Calculated properties

Li3Fr2IBr4 (Cm) by DFT-r2SCAN → density 4.458 g/cm³, mean distance to the nearest neighbour 2.809 Å, lattice constant a 16.32 Å, lattice constant b 4.417 Å, lattice constant c 10.36 Å, β of the conventional cell 114.3 °
Hf2WPt (Fm-3m) by DFT-r2SCAN → density 17.05 g/cm³, mean distance to the nearest neighbour 2.855 Å, lattice constant a 6.594 Å, mean distance from the W site to its 8 nearest neighbours 2.855 Å
LuC3O6H3 (R3m) by DFT-r2SCAN → density 4.345 g/cm³, mean distance to the nearest neighbour 1.264 Å, lattice constant a 10.24 Å, lattice constant c 3.912 Å, mean distance from the Lu site to its 9 nearest neighbours 2.408 Å
WMo4 (R-3m) by DFT-r2SCAN → density 12.02 g/cm³, mean distance to the nearest neighbour 2.729 Å, lattice constant a 4.462 Å, lattice constant c 13.65 Å, mean distance from the W site to its 8 nearest neighbours 2.732 Å